LDA run on CsMoO3 (#11) finished: magnetic moment per atom = 0.20 μ_B/atom
LDA run on TaMn2B4 (#71) finished: magnetic moment per atom = 0.52 μ_B/atom